DFT results

crystal	system	theory	remark	Arrhenius activation energy of the surface reaction starting from the adsorbed state at 250 °C [eV]	log10 of the attempt frequency for reaction from the adsorbed state in s⁻¹ at 250 °C	log10(k/s⁻¹) from the adsorbed state at 250 °C
amorphous SiO<sub>2</sub> with 4.1×10¹⁴ OH/cm²	reaction O-H* + Ru(acac)3 → O-Ru(acac)2* + Hacac (Ru(acac)3 = tris(acetylacetonato)ruthenium) at a full inhibitor layer of bis(dimethylamino)dimethylsilane (bound by SiMe2(NMe2)2 + H* → SiC4H12N* + C2H7N; 2.1 per nm²), cell footprint 1.45 nm², gas pressure set to 10 Pa	transition-state theory on r2SCAN+rVV10	not checked against measurements; crowded by its periodic images; one patch of a glass that a learned potential made; the slab has a lower form; with estimated vibrations	3.13	10.5	-19.7